Calculated properties

compound & method & remark & result \\
\hline
75HfO2-21.2Y2O3-3.8Nb2O5 glass (mol%) & r²SCAN+rVV10 & a learned potential made the glass & specific heat capacity in the harmonic approximation at 500 K 0.372 J/g·K; specific heat capacity in the harmonic approximation at 600 K 0.383 J/g·K \\
76.5HfO2-23.5Ta2O5 glass (mol%) & r²SCAN+rVV10 & a learned potential made the glass & specific heat capacity in the harmonic approximation at 100 K 0.119 J/g·K; specific heat capacity in the harmonic approximation at 150 K 0.175 J/g·K; specific heat capacity in the harmonic approximation at 200 K 0.219 J/g·K; specific heat capacity in the harmonic approximation at 250 K 0.252 J/g·K; specific heat capacity in the harmonic approximation at 300 K 0.277 J/g·K; specific heat capacity in the harmonic approximation at 400 K 0.310 J/g·K \\